Compound	Symmetry	Case	measured	Method	Remark	Result
Li2CdF6	Fm-3m	-	-	rSCAN	doubtful: a missing or small moment may come from starting with too little spin, or none	DOS within ~0.2 eV of E_F 0.713 states/eV per atom
SrAlZn2Ga	Imm2	-	-	SOGGA11	-	E_f -0.4 eV per atom
TiWCN	Amm2	-	-	PBEsol	-	magnetization M 0.0 μB/atom
Cd3Sn	Pm-3m	-	-	PET-OMat-S (machine-learned potential)	without LO-TO splitting	maximum zone-center phonon frequency (no LO-TO splitting) 106 cm⁻¹
Mg2HgZn5Se8	P3m1	uniaxial strain ∥ [11-20]: +3%	-	HSE06	without LO-TO splitting	maximum zone-center phonon frequency (no LO-TO splitting) 330 cm⁻¹
BaAl2AgGe	I4mm	-	-	PET-MAD-S 1.6 (machine-learned potential)	-	E_f -0.4 eV per atom
Co8Al3C	P422	-	-	PBEsol	-	shear sound speed (polycrystalline) 2.253 km/s; elastic Debye temperature θ_D 341.8 K
CaLuNi2As2	P-3m1	-	-	PET-OMat-S (machine-learned potential)	-	frequency of the lowest Γ-point optical mode (negative values denote imaginary frequencies) 82.79 cm⁻¹
MgSn3O4	Cmcm	-	-	rev-vdW-DF2	doubtful: it includes the strain energy of another functional's geometry	E_f -1.5 eV per atom
MgTi2Sn	P4/mmm	at the lattice parameters of MgSc2Sn	-	LDA	doubtful	DOS within ~0.2 eV of E_F 1.310 states/eV per atom; avg. Fermi velocity v_F 2.321 10⁵ m/s; largest local spin magnetic moment μ_spin 0.000 Bohr magnetons
AlB2P3	P3m1	at 4 GPa	-	HSE06	-	calculated electronic band gap 0.6 eV
RuGa2	Fddd	-	optical gap 0.85 eV (298 K)	HSE06	-	calculated electronic band gap 0.6 eV
LiF	P6_3/mmc	-	LiF (NaCl structure, Fm-3m): band gap 13.6 eV	HSE06	-	calculated electronic band gap 9.9 eV
Nb2Mo3	R-3m	-	-	PBEsol	-	DOS within ~0.2 eV of E_F 0.578 states/eV per atom
TiTa2Al2	P4/mbm	-	-	HSE06	-	mean atomic volume 17 Å³ per atom
B4PAs2Sb	Pmm2	-0.5% biaxial strain in the (100) plane	-	r2SCAN	-	mean atomic volume 14 Å³ per atom